GGA-PBE run on InGaZnO4 (indium gallium zinc oxide) [R3m], +0.75% biaxial strain in the (0001) plane finished: elastic strain energy = 1.025 meV per atom, mean in-plane normal stress in the tension-positive convention = 1.800 GPa
PET-OMat-S (machine-learned potential) run on H4NF [P63mc], +0.5% biaxial strain in the (0001) plane finished: elastic strain energy = 0.058 meV per atom, mean in-plane normal stress in the tension-positive convention = 0.188 GPa